Simulation summary

compound; space group; functional; result
Y2Ag2Ga3; Cmcm; DFT (r2SCAN); "smallest gallium–gallium separation d_min 2.41 Å; nearest-neighbour Ag–Ga distance 2.61 Å; nearest-neighbour Y–Ga distance 3.06 Å"
RhTeI; C2/m; r2SCAN+rVV10; "nearest-neighbour Rh–Te distance 2.59 Å; nearest-neighbour Rh–I distance 2.78 Å"